DFT results

At the r2SCAN level, Pd2Pt3Au in C2/m shows a reflectance at 450 nm of 67 %, a reflectance at 550 nm of 72 %, a reflectance at 633 nm of 75 % and a reflectance at 650 nm of 76 %.